Calculated properties

Crystal; Case; Method; Remark; Result
C14 Laves phase ZrRu₂; -; DFT (PBE); -; average DOS within approximately ±0.4 eV of the Fermi level 1.009 states/eV per atom
stishovite (SiO₂); Ge substituting for Si (Ge_Si), sublattice concentration 1/8; RPBE; doubtful: it includes the strain energy of another functional's geometry; substitution energy E_sub 3.27 eV